DFT results

With PBE, we obtain for t-hafnium oxide (remark: doubtful: it includes the strain energy of another functional's geometry) an energy relative to the P21/c structure of 54.62 meV/atom.